{"compound": "bare Ru(0001)", "system": "reaction F* + BF2* → BF3 (ligand's removal by a reducing agent's fragment; following BF3 → BF2* + F*; the grafted B is bonded to one Ru of the surface), 1.01 nm² cell", "method": "RPBE//r2SCAN+rVV10", "remark": "not checked against measurements", "reaction energy with products at infinite separation [eV]": -1.05, "pre-desorption reaction energy (to adsorbed products) [eV]": -0.34, "E_des of the gaseous product [eV]": -0.70}
{"compound": "reaction Mo(EtCp)2* + O* → Mo(cyclo[C(CHCH3)CHCHCHCH])(EtCp)* + OH* on Mo(110)", "method": "r2SCAN+rVV10//rev-vdW-DF2", "remark": "this method puts whole depositions too far uphill", "energy of reaction with all species adsorbed separately [eV]": 0.55}